Compound & Method & Remark & Result \\
\hline
MoBr$_2$* + H* -> MoBr* + HBr* step on the Si-terminated Mo$_3$Si(110) slab & rev-vdW-DF2 & - & Mo-Br distance in the transition state (breaking bond) 3.82 Å; Br-H distance in the transition state (forming bond) 1.48 Å; magnitude of the transition state's imaginary frequency (rigid slab) 16 cm-1; net Bader charge on the adsorbate in the transition state -0.01 e; zero-point correction to the forward barrier -0.04 eV \\
elementary step Mo(NH$_3$)Br$_2$* → Mo(NH$_3$)Br* + Br* on β-Mo$_2$N(001) (Mo/N termination) & rev-vdW-DF2 & - & Mo-Br distance in the transition state (breaking bond) 3.07 Å; magnitude of the transition state's imaginary frequency (rigid slab) 70 cm-1; net Bader charge on the adsorbate in the transition state -0.49 e; zero-point correction to the forward barrier -0.02 eV \\
the reaction MoBr2* → MoBr* + Br* on Mo(111) & rev-vdW-DF2 & the saddle is mainly another motion than the bond's breaking & Mo-Br distance in the transition state (breaking bond) 3.17 Å; magnitude of the transition state's imaginary frequency (rigid slab) 37 cm-1; net Bader charge on the adsorbate in the transition state -0.98 e; zero-point correction to the forward barrier -0.01 eV \\
reaction MoBr4* + Si* → MoBr3* + SiBr* on Mo/Si-terminated tetragonal MoSi2(110) & rev-vdW-DF2 & - & Mo-Br distance in the transition state (breaking bond) 3.72 Å; Br-Si distance in the transition state (forming bond) 2.65 Å; magnitude of the transition state's imaginary frequency (rigid slab) 52 cm-1; net Bader charge on the adsorbate in the transition state -0.94 e; zero-point correction to the forward barrier -0.02 eV \\